Computed values

| Crystal | Symmetry | System | Method | Remark | Result |
|---|---|---|---|---|---|
| ruthenium aluminide (RuAl) | Pm-3m, no. 221 | (3 -1 1)-oriented surface, unreconstructed, vicinal to Al-ended (100), second lowest-energy edge termination in PBEsol at midway chemical potentials, whose least coordinated atom is Al with 4 neighbours, with 1 more Al atom per period than the crystal and its terraces would have | RPBE on rescaled PBEsol geometries | not checked against measurements | surface energy γ (chemical potentials midway between the pure elements' limits) 1.97 J m-2 |
| free-standing Hf0.5Zr0.5O2 slab (parent phase: monoclinic P21/c, orientation: (101), cation layers: 8) | - | Hf planes alternating with Zr planes, no capping or adsorbates | LDA on r²SCAN+rVV10 geometries | not checked against measurements | surface energy γ (mean of both faces) 1.92 J m-2; excess energy over the monoclinic bulk crystal (space group P21/c) 615.7 meV per cation; absolute vacuum-level difference between the two surfaces 0.01 eV |
| cobalt disilicide (CoSi2) | - | (112) slab, CaF2 type, unreconstructed, vicinal of (111), intact Si-Co-Si terrace layer, lowest-energy edge (PBEsol, midpoint μ), min. CN = 5 at Si, ΔN_Si = +1 per period vs. bulk + terraces | LDA on rescaled PBEsol geometries | not checked against measurements | surface energy γ (chemical potentials midway between the pure elements' limits) 2.12 J m-2 |
| free-standing α-PbO2-type (Pbcn) GeO2(001) slab with 5 cation layers | - | Miller indices referred to a 4.3 × 5.3 × 4.8 Å cell, clean surface | PBEsol on r²SCAN+rVV10 geometries | not checked against measurements | surface energy γ (mean of both faces) 1.22 J m-2; relative energy with respect to the bulk rutile phase (P42/mnm) 446.4 meV per cation; E_rel of the parent bulk (ref. bulk rutile, P42/mnm) 98.0 meV per cation; absolute vacuum-level difference between the two surfaces 0.00 eV |
| a free-standing (101) film of 5 cation layers cut from tetragonal (P42/nmc) HfO2 | - | indexed on a 3.6 × 3.6 × 5.2 Å cell, with 1 HF taken up on each face per 45 Å² cell | PBEsol on r²SCAN+rVV10 geometries | not checked against measurements | surface energy γ (mean of both faces, relative to the crystal and free HF at 0 K) 0.43 J m-2; E_rel w.r.t. monoclinic P21/c bulk and HF(g) at 0 K 254.8 meV per cation; polymorph energy of the bulk from which the slab was cut, measured from the monoclinic (P21/c) bulk 134.8 meV per cation; E_ads per HF on the clean slab (negative if exothermic) -2.265 eV |
| nickel disilicide (NiSi2) | - | (110) slab, structure: fluorite (C1), reconstruction: none, vicinal to: (111), terrace termination: full Si-Ni-Si layer, edge termination: lowest in PBEsol energy at mid-range μ, least coordinated atom: Ni (CN 6), composition: stoichiometric | RPBE on rescaled PBEsol geometries | not checked against measurements | surface energy γ 0.95 J m-2 |
| free-standing rock-salt (Fm-3m) MgO(110) slab with 10 cation layers | - | lattice relaxed parallel to the surface, original as-cut areas, both faces bare | r²SCAN+rVV10 | not checked against measurements | surface energy γ (mean of both faces) 2.53 J m-2; energy relative to the bulk rock salt (Fm-3m) phase 391.6 meV per cation; absolute vacuum-level difference between the two surfaces 0.00 eV |
| dinickel silicide (Ni2Si) | Pnma, no. 62 | (102) slab, outer planes as cut: Si/Si/Si/Ni at depths of 0.0/0.1/0.2/0.4 Å, axes: 5.0 × 3.7 × 7.0 Å | r²SCAN+rVV10//rev-vdW-DF2 | not checked against measurements | surface energy γ (at mid-range chemical potentials) 2.47 J m-2 |
| isolated slab of 10 cation layers cleaved from bulk rutile TiO2 (P42/mnm) along the (001) plane | - | clean surface | r²SCAN on r²SCAN+rVV10 geometries | not checked against measurements | surface energy γ (mean of both faces) 1.44 J m-2; absolute vacuum-level difference between the two surfaces 0.01 eV |
| slab model of the tetragonal ZrO2 (001) surface (P42/nmc, free-standing, 7 cation layers) | - | Miller indices referred to a 3.6 × 3.6 × 5.2 Å cell, clean surface | one-shot HSE06 on r²SCAN+rVV10 orbitals and geometries | not checked against measurements | surface energy γ (mean of both faces) 1.27 J m-2; excess energy over the monoclinic bulk crystal (space group P21/c) 388.8 meV per cation; polymorph energy of the bulk from which the slab was cut, measured from the monoclinic (P21/c) bulk 96.6 meV per cation |
| rhodium (Rh) | Fm-3m, no. 225 | (775) slab, off-cut from (111), not reconstructed | RPBE on rescaled PBEsol geometries | not checked against measurements | surface energy γ 1.95 J m-2 |
| 6-cation-layer α-Ga2O3(0001) slab (corundum, R-3c) in vacuum | - | indexed with a = 5.0 Å, b = 5.0 Å, c = 13.4 Å, coverage of 1 H2O per 22 Å² on each surface | PBEsol on r²SCAN+rVV10 geometries | the same calculation in r2SCAN+rVV10 missed its lab check | surface energy γ (mean of both faces, relative to the crystal and free H2O at 0 K) 0.31 J m-2; E_ads per H2O on the clean slab (negative if exothermic) -1.073 eV |
| diplatinum silicide (Pt2Si) | I4/mmm, no. 139 | (103) slab, outer planes as cut: Pt/Si/Pt/Pt at depths of 0.0/0.4/0.9/1.8 Å, axes: 4.0 × 4.0 × 6.0 Å | rev-vdW-DF2 | not checked against measurements | surface energy γ 1.86 J m-2 |
| Al3Ti | I4/mmm | (213) surface, outer planes as cut: Ti/Al/Al/Al at depths of 0.0/0.4/0.7/1.1 Å, axes: 3.8 × 3.8 × 8.6 Å | RPBE//rev-vdW-DF2 | not checked against measurements | surface energy γ (at mid-range chemical potentials) 1.91 J m-2 |
| Rh2Si | Pnma, no. 62 | (111) slab, outer planes as cut: Si/Rh/Rh/Si at depths of 0.0/0.1/0.3/0.4 Å, axes: 5.5 × 3.9 × 7.4 Å | RPBE//rev-vdW-DF2 | not checked against measurements | surface energy γ (at mid-range chemical potentials) 2.01 J m-2 |
| freestanding (0001)-oriented film of wurtzite ZnO (P63mc, 3 cation layers thick) | - | (2×2) cell, OH⁻(ads) on the (+) face, H⁺(ads) on the (−) face, 2 of each per 36 Å² | r²SCAN on r²SCAN+rVV10 geometries | not checked against measurements | surface energy γ (mean of both faces, relative to the crystal and free H2O at 0 K) 0.49 J m-2; total energy minus the energies of bulk wurtzite (B4, P63mc) and isolated H2O at 0 K 184.2 meV per cation |
| free-standing fluorite (Fm-3m) CeO2(100) slab with 8 cation layers | - | clean surface | r²SCAN+rVV10 | not checked against measurements | surface energy γ (mean of both faces) 1.93 J m-2; energy relative to the bulk cubic (fluorite, Fm-3m) phase 442.8 meV per cation; absolute vacuum-level difference between the two surfaces 0.00 eV |
| rhodium aluminide (RhAl) | Pm-3m, no. 221 | (110) slab | RPBE//rev-vdW-DF2 | not checked against measurements | surface energy γ 1.58 J m-2 |
| niobium trialuminide (NbAl3) | I4/mmm, no. 139 | (102) slab, axes: 3.8 × 3.8 × 8.6 Å | RPBE//rev-vdW-DF2 | not checked against measurements | surface energy γ 2.08 J m-2 |
| cobalt monosilicide (CoSi) | P213, no. 198 | (301) slab, outer planes as cut: Co/Co/Co/Co at depths of 0.0/0.2/0.3/0.5 Å | r²SCAN+rVV10//rev-vdW-DF2 | not checked against measurements | surface energy γ (at mid-range chemical potentials) 2.96 J m-2 |